Computed values

At the PET-OMAD-S (machine-learned potential) level, ZnIrY (space group Cmcm) shows a volume of 18.4 Å^3/atom.